Calculations on Zn3SnSi2O9 (C2, No. 5) with SevenNet-0+D3(BJ) (machine-learned potential) yield a volume per atom of 14.3 Å3/atom. With DFT (PBEsol), we obtain for the neutral point defect Y_Ag in Y5Pt2Ag (I4/mcm, No. 140) (32-atom supercell) (remark: doubtful: it relaxed to a cell whose proportions differ from the given one's by over 8%) a DOS near EF (about ±0.4 eV) of 1.047 states/eV per atom. With r2SCAN+rVV10, we obtain for the point defect Au_Ni (site 4 of 4) in Ni9Sn2Sb (P4/mmm, No. 123) (site fraction 1/36) a DOS near EF (about ±0.4 eV) of 0.601 states/eV per atom. With HSE12s, we obtain for Mg5ZnIn2 (C2/m, No. 12) a DOS near EF (about ±0.4 eV) of 0.343 states/eV per atom. With mBEEF, we obtain for Co2NiAl (100) (I-4m2, No. 119) (5.4 Å slab) a vacuum work function of 4.60 eV. With DFT-LDA, we obtain for Mg3Y3IrPt2 (10-10) (P-62m, No. 189) (18.9 Å slab) (remark: doubtful: it includes the strain energy of another functional's geometry) a γ_surf of 1.53 J m-2. Calculations on Rh3Co7 (110) (Amm2, No. 38) (7.8 Å slab) with GAM yield a vacuum work function of 4.32 eV. Calculations on the neutral point defect Vac_Te (site 5 of 10) in HfVPd3Te10 (P1, No. 1) (30-site supercell, all Δμ = 0 relative to the elemental phases) with r2SCAN meta-GGA (remark: doubtful: it includes the strain energy of another functional's geometry) yield a ΔEf of 1.29 eV. With OFR2, we obtain for the point defect Al_Cu in Pt7Cu (Fm-3m, No. 225) (site fraction 1/4) (remark: doubtful: it includes the strain energy of another functional's geometry) a substitution energy of -2.37 eV. Calculations on Y6Rh5Ga (001) (Immm, No. 71) (7.2 Å slab) with r2SCAN+rVV10 yield a γ_surf of 1.54 J m-2. With r2SCAN+D3(BJ)+SOC, we obtain for BaPt2Al2 (100) (I4/mmm, No. 139) (8.5 Å slab) (remark: doubtful: it includes the strain energy of another functional's geometry) a γ_surf of 1.29 J m-2. With HSE06 hybrid DFT, we obtain for HgSb2Se2Cl2 (C2/m, No. 12) a hole effective mass mh* harmonically averaged over directions of 2.469 m₀. With r2SCAN+rVV10, we obtain for Rh2NiAl4 (10-11) (R-3m, No. 166) (14.1 Å slab) a DOS near EF (about ±0.2 eV) of 0.328 states/eV per atom. With HSE06 hybrid DFT, we obtain for Sr2HfTe4 (010) (Pbam, No. 55) (6.6 Å slab) an average nearest-neighbour interatomic distance of 2.969 Å, a separation of the film's two opposite outermost atomic planes of 5.229 Å and a shortest interatomic distance d_min of 2.849 Å. Calculations on the point defect Y_Sr (8-fold site) in SrHfO3 (Cmcm, No. 63) (site fraction 1/8) with rev-vdW-DF2 (remark: doubtful: it includes the strain energy of another functional's geometry) yield a substitution energy of 1.64 eV. Calculations on the (11-20) surface of TaW4Mo (P-3m1) (11.2 Å film) with r2SCAN+D3(BJ)-ATM+SOC yield a γ_surf of 3.66 J m-2.